DFT results

When a neutral scandium-on-zinc antisite defect (Sc_Zn) in Sc3CuZn3Si2 (space group P31m, trigonal) (pure-element reservoirs, 27-atom supercell) is calculated with HSE (remark: doubtful: it includes the strain energy of another functional's geometry), the E_form is 1.01 eV.
We ran revTPSS on a neutral platinum vacancy defect (v_Pt) in Zr2PtGe2 (space group P4/mbm, tetragonal) (pure-element reservoirs, 30-atom supercell) (remark: doubtful: it includes the strain energy of another functional's geometry) and found that its E_form is 2.66 eV.